The (100) surface of SnSi2C3 [Imm2] (4.9 Å film) was studied in LDA, where its work function Φ equals 5.01 eV. Within optB88-vdW, the (112̄0) facet of Cu₂SnBi [P6̄m2] (8.5-Å-thick slab) is found to have a work function Φ of 4.41 eV. Within PBE, the (001) surface of Ru2Pt [Immm] (8.2 Å film) is found to have a work function Φ of 4.26 eV. Within AM05, the (110) facet of Fe₂CoNi [P4/mmm] (8.1-Å-thick slab) (remark: doubtful: the cells may differ in a second way, such as a distortion that only some of them made, so their differences needn't come from the stated change) is found to have a work function Φ of 4.51 eV. The (001) facet of CoWP [Pnma] (10.0-Å-thick slab) was studied in LDA (remark: doubtful), where its work function Φ equals 4.60 eV. The (010) facet of RuRhCoAl₃ [Amm2] (4.1-Å-thick slab) was studied in r2SCAN, where its work function Φ equals 4.79 eV. A 2D slab of NbSnS₄ [P2/m] (2L) was studied in PBE+D3(BJ), where its work function Φ equals 5.69 eV. The (010) facet of Pd₄Ni₂Si₃ [Amm2] (21.2-Å-thick slab) was studied in PBE, where its work function Φ equals 4.58 eV. The (010) facet of Hf₂V₂CN₃ [C2/m] (7.7-Å-thick slab) was studied in r2SCAN, where its work function Φ equals 3.64 eV. Within PBE, the (010) facet of TiNbSi₄ [Amm2] (3.6-Å-thick slab) is found to have a work function Φ of 4.66 eV. Within PBEsol, the (010) facet of BaSb₂ [C2/m] (10.3-Å-thick slab) is found to have a work function Φ of 3.39 eV. The (100) facet of Hf₄N₃ [I4/mmm] (4.5-Å-thick slab) was studied in PBEsol, where its work function Φ equals 2.70 eV. Within PBEsol, the (010) facet of Zr₄CN₃ [C2/m] (8.0-Å-thick slab) is found to have a work function Φ of 3.58 eV. A 2D slab of MoSTe [R3m] (4L) was studied in r2SCAN (remark: doubtful), where its work function Φ equals 6.00 eV. The (100) facet of ZrTiGeSi₃ [C2] (6.5-Å-thick slab) was studied in PBEsol, where its work function Φ equals 4.15 eV. The (112̄0) facet of TiTaCN [R3m] (6.1-Å-thick slab) was studied in PBE, where its work function Φ equals 3.85 eV.